Simulation summary

[HSE06] tetragonal BiMnO₆Rh (space group P4₂nm, No. 102): computed minimum vertical gap between the valence and conduction bands = 0.61 eV
[HSE06] orthorhombic CeEuF₆ (space group Amm2, No. 38): computed minimum vertical gap between the valence and conduction bands = 0.21 eV
[HSE06] orthorhombic BaSe₂Zn (space group Pnma, No. 62): computed minimum vertical gap between the valence and conduction bands = 2.77 eV, computed E_g^SOC = 2.68 eV
[HSE06] monoclinic Ca₂LaNaO₄ (space group P2/m, No. 10): computed minimum vertical gap between the valence and conduction bands = 4.28 eV, computed E_g^SOC = 4.18 eV
[HSE06] trigonal AgCs₂F₆Li (space group P3̄m1, No. 164): computed minimum vertical gap between the valence and conduction bands = 3.98 eV
[HSE06] triclinic InSe₃ (space group P1, No. 1): computed minimum vertical gap between the valence and conduction bands = 0.98 eV, computed E_g^SOC = 0.93 eV
[GW (G₀W₀@r²SCAN)] orthorhombic AsO₄P (space group Pnma, No. 62): computed minimum vertical gap between the valence and conduction bands = 7.90 eV, quasiparticle renormalization factor Z at the VBM = 0.78, CBM quasiparticle weight Z = 0.84, computed E_g^SOC = 7.86 eV, computed minimum direct band gap with spin-orbit coupling = 7.89 eV
[HSE06] triclinic C₁₈H₁₆O₅ (space group P1̄, No. 2): computed minimum vertical gap between the valence and conduction bands = 3.83 eV, computed E_g^SOC = 3.81 eV
[r²SCAN+rVV10] triclinic C₁₆H₁₅N₃O (space group P1̄, No. 2): computed minimum vertical gap between the valence and conduction bands = 2.74 eV
[HSE06] rhombohedral B₂HfO₆Ra (space group R3̄c, No. 167): computed minimum vertical gap between the valence and conduction bands = 6.06 eV, computed E_g^SOC = 6.06 eV, computed minimum direct band gap with spin-orbit coupling = 6.06 eV
[HSE06] orthorhombic Rb₂UF₆ (dirubidium uranium hexafluoride) (space group Immm, No. 71): computed minimum vertical gap between the valence and conduction bands = 3.53 eV
[HSE06] orthorhombic CuPb₂S₅U (space group Cmc2₁, No. 36): computed minimum vertical gap between the valence and conduction bands = 1.32 eV
[HSE06] YbAcS3 (space group Cmcm): computed minimum vertical gap between the valence and conduction bands = 1.84 eV
[HSE06] trigonal AgCl₆CsIr (space group P312, No. 149): computed minimum vertical gap between the valence and conduction bands = 0.49 eV
[HSE06] Ba2InRhO6 (space group Fm-3m): computed minimum vertical gap between the valence and conduction bands = 1.36 eV
[HSE06] monoclinic Cl₂F₈Na (space group C2/c, No. 15): computed minimum vertical gap between the valence and conduction bands = 1.29 eV
[HSE06] monoclinic C₁₀H₁₀F₄N₃NbO (space group Cc, No. 9): computed minimum vertical gap between the valence and conduction bands = 3.82 eV, computed E_g^SOC = 3.57 eV
[r²SCAN] trigonal Ba₃MgO₆Pb₂ (space group P3̄m1, No. 164): computed minimum vertical gap between the valence and conduction bands = 2.61 eV, computed E_g^SOC = 2.35 eV
[HSE06] Fr5PuO6 (space group C2/m): computed minimum vertical gap between the valence and conduction bands = 3.38 eV
[HSE06] triclinic C₁₀H₈N₂O₃S (space group P1̄, No. 2): computed minimum vertical gap between the valence and conduction bands = 3.79 eV, computed E_g^SOC = 3.76 eV
[r²SCAN+rVV10] NdPdBi (space group F-43m) (remark: 4f levels left out): computed minimum vertical gap between the valence and conduction bands = 0.58 eV
[HSE06] Na8GeSi6O18 (space group R-3m): computed minimum vertical gap between the valence and conduction bands = 6.29 eV, computed E_g^SOC = 6.18 eV
[HSE06] monoclinic ClKO₂V (space group P2₁/m, No. 11): computed minimum vertical gap between the valence and conduction bands = 3.65 eV
[GW (G₀W₀@r²SCAN)] cubic AlO₆RuSr₂ (space group Fm3̄m, No. 225): computed minimum vertical gap between the valence and conduction bands = 1.93 eV, quasiparticle renormalization factor Z at the VBM = 0.71, CBM quasiparticle weight Z = 0.71